Calculated properties

At the transition-state theory on r2SCAN+rVV10 level, the reaction O-H* + Ru(cymene)(chd) → O-Ru(chd)(cymene·H)* (Ru(cymene)(chd) = (1,3-cyclohexadiene)(p-cymene)ruthenium) on a-WO3 surface (4.1 OH nm⁻²) representing the native oxide of tungsten (1.46 nm² cell, gas at 10 Pa) (remark: this method missed its lab check on sticking probabilities; a lower path may exist; an electron probably moves on adsorption; one patch of a glass that a learned potential made; the adsorbed molecule is an ion) shows an activation energy for reaction out of the adsorbed state from the Arrhenius equation at 250 °C of 1.86 eV, a log10 of the frequency factor for reaction of the adsorbed molecule in s⁻¹ at 250 °C of 13.5, a log10 of the surface reaction rate constant relative to the adsorbed state, k in s⁻¹, T = 250 °C of -4.4 and a log10 of the site-normalized forward reaction rate in s⁻¹ at 250 °C, treating the reaction as irreversible of -8.0.